First-principles data

TlBaBiTeO$_{6}$ (F$\bar{4}$3m) | r2SCAN | shear modulus μ 57 GPa | elastic modulus (E) 149 GPa
CsNi$_{27}$Sn$_{9}$Te$_{18}$ (P$\bar{6}$m2) | r2SCAN+rVV10 | density 6.38 g cm⁻³ | energy relative to competing phases 124 meV per atom | cohesive energy per atom 3.97 eV per atom | total density of states (TDOS) at E$_{F}$ 0.58 per eV per atom
LiSr2Zn2GaN4 (P21) | r2SCAN | shear modulus μ 81 GPa | elastic modulus (E) 194 GPa
Li4NiSn4O12 (I212121) | HSE06 | calculated direct gap E$_{g}$^dir 3.16 eV